Calculated properties

DD-PBE0 on HSE06 geometries gives substitutional nitrogen on the oxygen site complexed with substitutional fluorine on the oxygen site (NO–FO) in polar orthorhombic hafnium oxide (Pca21) (charge -1, spin 1/2, on the O site with 3 Hf at a mean 2.10 Å and the O site with 4 Hf at a mean 2.18 Å, about C1 symmetry, nucleus: Hf with 7 O at 2.04 to 2.24 Å, 3.37 Å from the atom with the most spin) (remark: this charge is never the stable one; the electron may be partly the host's own) a net spin on the atom (in its Voronoi cell) of 0.020 electrons. HSE06 hybrid DFT gives substitutional hafnium on the zirconium site complexed with substitutional chlorine on the oxygen site (HfZr–ClO) in m-zirconia (charge 0, spin 1/2, on the O site with 3 Zr at a mean 2.09 Å, about C1 symmetry, nucleus: Zr with 6 O at 2.10 to 2.27 Å and 1 Cl at 2.44 Å, with the most spin) a net spin on the atom (in its Voronoi cell) of 0.390 electrons, a net s spin on the atom (in its PAW sphere) of 0.030 electrons and a net d spin on the atom (in its PAW sphere) of 0.290 electrons. r2SCAN on HSE06 geometries predicts that a fluorine interstitial defect complexed with substitutional gallium on the silicon site (F_i–Ga_Si) in 4H-silicon carbide (P63mc) (4H polytype, charge -1, spin 1/2, on the hexagonal site of Si, about C1 symmetry, nucleus: Si with 1 F at 1.79 Å and 4 C at 1.89 to 1.94 Å, 1.89 Å from the atom with the most spin) (remark: this charge is never the stable one) has a net spin on the atom (in its Voronoi cell) of -0.009 electrons. DD-PBE0 on HSE06 geometries gives a copper interstitial defect (Cu_i) in diamond cubic silicon (Fd-3m) (charge 0, spin 1/2, about Td symmetry, nucleus: Si with 4 Si at 2.35 to 2.36 Å, 4.78 Å from the atom with the most spin, mean of 4 alike) (remark: probably depends on the cell's size) a net spin on the atom (in its Voronoi cell) of 0.027 electrons.